crystal; space group; method; remark; formation energy [eV per atom]
BAl3N4; P3m1; WC; doubtful: it includes the strain energy of another functional's geometry; -1.25